DFT results

At the r2SCAN+rVV10 level, the ligand transfer F* + Sn(acac)2 → acac* + SnF(acac), which hands acac to a top Al atom (originally bonded to 5 F) on α-AlF<sub>3</sub>(11-20) (1.39 nm² supercell) shows an O-Al distance of the newly formed bond in the product of 1.80 Å.